Calculated properties

Task: estimate the RPBE ΔSCF on r2SCAN+rVV10 geometries result for a C atom (bonded to O and W, and to 2 Ru and Al of the surface; one of 3 alike) of intact adsorbed W(CO)6 on bare RuAl(110) (coverage 1.00 per nm²) (remark: its lab check passed, but had no case like this; at best metastable, as a reacted form is lower).
Answer: binding energy Eb of the carbon 1s level with respect to the Fermi energy after calibration to one experimental line 285.37 eV

Q: What does r2SCAN ΔSCF on r2SCAN+rVV10 geometries give for a C atom (bonded to H and 2 C, and to Ni of the surface; one of 2 alike) of intact adsorbed benzene on pristine (010) facet of Pnma NiSi (smallest lattice constant b) (coverage 0.89 per nm²) (remark: its lab check passed, but had no case like this; the thin slab distorts; the surface is metastable, as it has a lower form)?
A: The binding energy Eb of the carbon 1s level with respect to the Fermi energy after calibration to one experimental line is 284.47 eV.